Calculated properties

[r²SCAN+rVV10] RaLaBr4 in C2/c: volume = 35 Å³/atom